r2SCAN shifted to the HSE06 gap + SOC run on CaPb2I6 [R-3m] finished: refractive index at 589 nm (across c) = 2.75, refractive index at 589 nm (along c) = 2.56
r2SCAN+rVV10 shifted to the HSE06 gap run on In5CsBr6 [C2/m, no. 12] finished: refractive index at 589 nm (along b) = 2.49, refractive index at 589 nm (at 21° from c) = 2.50, refractive index at 589 nm (at 36° from a) = 2.51
r2SCAN+rVV10 shifted to the HSE06 gap run on ErLa2Rb3Se6 [C2/m, no. 12] finished: refractive index at 589 nm (perpendicular to the ab plane) = 2.27, refractive index at 589 nm (along b) = 2.43, refractive index at 589 nm (along a) = 2.43
r2SCAN shifted to the HSE06 gap run on TlLaS2O8 [R-3m, no. 166] finished: refractive index at 589 nm (across c) = 1.75, refractive index at 589 nm (along c) = 1.74